crystal	space group	theory	remark	result
YRhC2	No. 38	r2SCAN meta-GGA	-	frequency of the lowest Γ-point optical mode (negative values denote imaginary frequencies) 152.3 cm-1
RbNbS3	No. 36	PET-OMat-S (machine-learned potential)	without LO-TO splitting	maximum zone-center phonon frequency (no LO-TO splitting) 442 cm-1